| Formula | Space group | System | expt. | Theory | Remark | Result |
|---|---|---|---|---|---|---|
| Hf1 Rh3 Zr2 | No. 71 | - | - | PBEsol | - | formation energy -0.9 eV atom⁻¹ |
| Co1 Pt1 Ru5 Ta5 | No. 44 | strained +2.25% in shear between [010] and [001] | - | r2SCAN | - | average nearest-neighbor distance ⟨d_NN⟩ 2.614 Å; minimum distance from Ru to its nearest neighbors 2.593 Å; maximum distance from Ru to its first-shell neighbors 3.125 Å |
| Ca2 O8 V3 | No. 12 | - | - | N12 | - | net magnetization 0.2 μB/atom |
| InGa4AlN6 | P3 | -1.5% uniaxial strain along [0001], other dimensions held | - | r2SCAN | - | average nearest-neighbor distance ⟨d_NN⟩ 1.927 Å; minimum distance from In to its nearest neighbors 2.133 Å; maximum distance from In to its first-shell neighbors 2.163 Å |
| P1 S2 Sc4 Si1 | No. 69 | - | - | PET-OMat-S (machine-learned potential) | - | V/N 19 Å^3/atom |
| Ag2 As1 In1 S4 | No. 40 | - | - | M06-SX | doubtful: it includes the strain energy of another functional's geometry | E − E(I-4 ordering) -75.37 meV atom⁻¹ |
| Fe1 Ir2 Mo1 | No. 123 | uniaxially strained by +2.4% along [001] | - | PBEsol | - | calculated energy gap 0.0 eV |
| Ba1 O9 Sr2 Ti3 | No. 164 | +0.8% (0001) biaxial strain | - | SevenNet-l3i5 (machine-learned potential) | - | V/N 13 Å^3/atom |
| Sr2SnF8 | C2/m | - | - | PBEsol | - | median of the energy distribution of optical transitions 12.83 eV |
| S1 Se2 Zn3 | No. 156 | - | - | r2SCAN | - | electron effective mass 0.15 m₀ |
| Al4 Ga2 N3 P3 | No. 8 | -2% (100) biaxial strain | - | r2SCAN | - | V/N 15 Å^3/atom |
| As2 Mn1 Mo1 | No. 31 | AFM ↑↓↑↓ | - | HSE06 | - | net magnetization 0.0 μB/atom |
| Ca1 Ir1 Se6 Sr2 | No. 14 | - | - | LDA | doubtful: it includes the strain energy of another functional's geometry | formation energy -1.1 eV atom⁻¹ |
| Hg2 Li1 Te4 Tl1 | No. 121 | - | - | r2SCANh | - | calculated smallest valence-to-conduction band gap at the same k-point 0.847 eV |
| Co1 Fe3 Si4 | No. 146 | +3.6% biaxial strain parallel to (0001), zero out-of-plane strain | - | PBEsol | - | net magnetization 0.4 μB/atom |
| S1 Ti3 | No. 182 | - | S1 Ti3 (phase not stated): band gap = 0 eV (metallic, no gap) | PBEsol+DMFT | - | calculated energy gap 0.0 eV |